DFT results

1. Pd5Zn3 in Cmmm: r2SCAN meta-GGA mean atoms-in-molecules (AIM) basin volume for Pd 16.1 Å^3, mean atoms-in-molecules (AIM) basin volume for Zn 11.2 Å^3
2. RbTlWS4 in P21/m: r²SCAN+rVV10 mean atoms-in-molecules (AIM) basin volume for Rb 26.6 Å^3, mean atoms-in-molecules (AIM) basin volume for Tl 32.6 Å^3, mean atoms-in-molecules (AIM) basin volume for W 15.0 Å^3, mean atoms-in-molecules (AIM) basin volume for S 33.2 Å^3
3. ordered HgTe0.75S0.25 in P-4m2: r²SCAN+rVV10 mean atoms-in-molecules (AIM) basin volume for Hg 28.7 Å^3, mean atoms-in-molecules (AIM) basin volume for Te 38.6 Å^3, mean atoms-in-molecules (AIM) basin volume for S 27.7 Å^3
4. Eu3In2O7 in Cmc2_1: r2SCAN meta-GGA mean atoms-in-molecules (AIM) basin volume for Eu 16.4 Å^3, mean atoms-in-molecules (AIM) basin volume for In 11.4 Å^3, mean atoms-in-molecules (AIM) basin volume for O 14.2 Å^3
5. TiNb2O7 in P1: r2SCAN meta-GGA mean atoms-in-molecules (AIM) basin volume for Ti 7.2 Å^3, mean atoms-in-molecules (AIM) basin volume for Nb 9.4 Å^3, mean atoms-in-molecules (AIM) basin volume for O 14.9 Å^3
6. Fe2PdPt in Cmmm: r2SCAN meta-GGA mean atoms-in-molecules (AIM) basin volume for Fe 10.6 Å^3, mean atoms-in-molecules (AIM) basin volume for Pd 15.9 Å^3, mean atoms-in-molecules (AIM) basin volume for Pt 18.2 Å^3
7. Sr2ZnMoO6 in P2_1/c: r2SCAN meta-GGA mean atoms-in-molecules (AIM) basin volume for Sr 15.7 Å^3, mean atoms-in-molecules (AIM) basin volume for Zn 8.4 Å^3, mean atoms-in-molecules (AIM) basin volume for Mo 8.2 Å^3, mean atoms-in-molecules (AIM) basin volume for O 12.7 Å^3
8. CaLa2Ag2 in P4/mbm: r2SCAN meta-GGA mean atoms-in-molecules (AIM) basin volume for Ca 19.7 Å^3, mean atoms-in-molecules (AIM) basin volume for La 28.9 Å^3, mean atoms-in-molecules (AIM) basin volume for Ag 35.8 Å^3
9. C5H7N9 in Pc: r²SCAN+rVV10 mean atoms-in-molecules (AIM) basin volume for C 8.2 Å^3, mean atoms-in-molecules (AIM) basin volume for H 3.0 Å^3, mean atoms-in-molecules (AIM) basin volume for N 16.0 Å^3
10. Ca4Ni4Ge3 in Cmcm: r2SCAN meta-GGA mean atoms-in-molecules (AIM) basin volume for Ca 14.5 Å^3, mean atoms-in-molecules (AIM) basin volume for Ni 18.5 Å^3, mean atoms-in-molecules (AIM) basin volume for Ge 26.4 Å^3
11. C14 Laves phase ErTc2: r2SCAN meta-GGA mean atoms-in-molecules (AIM) basin volume for Er 14.9 Å^3, mean atoms-in-molecules (AIM) basin volume for Tc 19.5 Å^3
12. Sc4Pd2CuGa in R-3m: r2SCAN meta-GGA mean atoms-in-molecules (AIM) basin volume for Sc 11.3 Å^3, mean atoms-in-molecules (AIM) basin volume for Pd 26.5 Å^3, mean atoms-in-molecules (AIM) basin volume for Cu 21.5 Å^3, mean atoms-in-molecules (AIM) basin volume for Ga 23.5 Å^3
13. Sc2PtZn3 in Fmmm: r2SCAN meta-GGA mean atoms-in-molecules (AIM) basin volume for Sc 11.2 Å^3, mean atoms-in-molecules (AIM) basin volume for Pt 26.4 Å^3, mean atoms-in-molecules (AIM) basin volume for Zn 17.5 Å^3
14. NH4MnF3 in Pnma: r²SCAN+U mean atoms-in-molecules (AIM) basin volume for N 13.7 Å^3, mean atoms-in-molecules (AIM) basin volume for H 2.3 Å^3, mean atoms-in-molecules (AIM) basin volume for Mn 9.8 Å^3, mean atoms-in-molecules (AIM) basin volume for F 14.3 Å^3
15. CaBiIn2O6 in R3: r2SCAN meta-GGA mean atoms-in-molecules (AIM) basin volume for Ca 12.1 Å^3, mean atoms-in-molecules (AIM) basin volume for Bi 16.3 Å^3, mean atoms-in-molecules (AIM) basin volume for In 12.1 Å^3, mean atoms-in-molecules (AIM) basin volume for O 14.2 Å^3
16. LaTiAs2 in R-3m: r2SCAN meta-GGA mean atoms-in-molecules (AIM) basin volume for La 22.0 Å^3, mean atoms-in-molecules (AIM) basin volume for Ti 11.4 Å^3, mean atoms-in-molecules (AIM) basin volume for As 28.7 Å^3
17. CsLuZnS3 in Cmcm: r²SCAN+rVV10 mean atoms-in-molecules (AIM) basin volume for Cs 35.9 Å^3, mean atoms-in-molecules (AIM) basin volume for Lu 13.6 Å^3, mean atoms-in-molecules (AIM) basin volume for Zn 12.6 Å^3, mean atoms-in-molecules (AIM) basin volume for S 30.9 Å^3
18. Sc10C3Bi4 in I4/mmm: r2SCAN meta-GGA mean atoms-in-molecules (AIM) basin volume for Sc 12.1 Å^3, mean atoms-in-molecules (AIM) basin volume for C 17.8 Å^3, mean atoms-in-molecules (AIM) basin volume for Bi 42.1 Å^3
19. YCo2 in P6/mmm: r2SCAN meta-GGA mean atoms-in-molecules (AIM) basin volume for Y 15.4 Å^3, mean atoms-in-molecules (AIM) basin volume for Co 18.7 Å^3
20. Cd6FeO8 in I4/mmm: r²SCAN+U mean atoms-in-molecules (AIM) basin volume for Cd 14.5 Å^3, mean atoms-in-molecules (AIM) basin volume for Fe 7.0 Å^3, mean atoms-in-molecules (AIM) basin volume for O 13.1 Å^3
21. FrOsF6 in R-3: r2SCAN meta-GGA mean atoms-in-molecules (AIM) basin volume for Fr 40.2 Å^3, mean atoms-in-molecules (AIM) basin volume for Os 10.4 Å^3, mean atoms-in-molecules (AIM) basin volume for F 16.5 Å^3
22. Rh2InAs in P21/c: r2SCAN meta-GGA mean atoms-in-molecules (AIM) basin volume for Rh 17.4 Å^3, mean atoms-in-molecules (AIM) basin volume for In 17.9 Å^3, mean atoms-in-molecules (AIM) basin volume for As 15.2 Å^3
23. LiPbLuSe3 in C2/m: r2SCAN meta-GGA mean atoms-in-molecules (AIM) basin volume for Li 4.0 Å^3, mean atoms-in-molecules (AIM) basin volume for Pb 25.4 Å^3, mean atoms-in-molecules (AIM) basin volume for Lu 14.6 Å^3, mean atoms-in-molecules (AIM) basin volume for Se 34.6 Å^3
24. Y5Ga3 in C2/m: r2SCAN meta-GGA mean atoms-in-molecules (AIM) basin volume for Y 20.5 Å^3, mean atoms-in-molecules (AIM) basin volume for Ga 35.7 Å^3